Calculated properties

According to DFT-PBEsol, rock salt strontium sulfide in No. 225 has a bulk modulus of 53 GPa. As measured, it has a bulk modulus of 58 GPa.
According to DFT (r2SCAN), fluorite-type PtSn₂ (uniaxial [111] strain of -1.5%) has a density of states within about 0.2 eV of the Fermi level of 0.316 states/eV per atom, a mean Fermi velocity of 9.232 10⁵ m/s, a Drude plasma energy (mean over directions) of 5.886 eV, a Drude plasma energy (in the basal plane) of 5.922 eV, a Drude plasma energy (along c) of 5.815 eV and a resistivity times mean free path, ρλ (mean over directions) of 14.63 10⁻¹⁶ Ω m².
According to PW91, BeTe in F-43m (+2% uniaxial strain along [111], other dimensions held) has a computed smallest direct gap of 3.328 eV. When unstrained BeTe (F-43m) is measured, the smallest direct gap is 4.2 eV.
At the SevenNet-0 (machine-learned potential) level, TaRuAl₂ in No. 119 (remark: without LO-TO splitting) shows a top optical phonon of 298 cm-1.